First-principles data

r2SCAN+D3(BJ) gives vacancy-ordered double perovskite Cs2SnCl6 (Fm-3m) an effective mass of electrons of 0.57 m₀.
PBEsol gives monoclinic MnNbSn2 (P21) a V/N of 18.6 A^3/atom.
When KBr (Fm-3m) is measured, the formation enthalpy is -394 kJ/mol (298 K). PET-OMat-S+D3(BJ) (machine-learned potential) gives rock-salt KBr (Fm-3m) a heat of formation of -2.01 eV/atom.
GFN1-xTB (tight binding) gives orthorhombic In8P7As (Fmm2) (biaxial ε∥ = +2%, (001) plane) an E_strain of 4.734 meV per atom and an average in-plane stress (tensile positive) of 1.417 GPa.
PBE+D3(BJ) gives MoVS4 (P-3m1) a magnetization M of 0.13 μB/atom.
PBEsol predicts that orthorhombic Ge2N2O (Cmc21) (+1% [010] uniaxial strain) has an E_strain of 0.434 meV per atom and a uniaxial stress (+ tensile, − compressive) of 1.322 GPa.
PBE gives TaSiC2 (P3m1) (remark: doubtful: it includes the strain energy of another functional's geometry) a heat of formation of 0.00 eV/atom.
PBEsol predicts that tetragonal Sc2InAl2N5 (I4/mmm) has a V/N of 10.5 A^3/atom.